Simulation summary

compound	symmetry	method	remark	result
Au2CaGeS4	I222, orthorhombic	HSE	-	mean electron mass 0.33 m_e
Nb6TeSe	Pm-3	HSE	-	volume 17.3 Å³/atom
MoVW2C4	R3m, rhombohedral	r2SCAN+SOC	doubtful: it includes the strain energy of another functional's geometry	energy of formation 0.01 eV/atom
PbSnGe2	Pmc2_1, orthorhombic	r²SCAN	-	density of states within about 0.2 eV of the Fermi level 0.065 states/eV per atom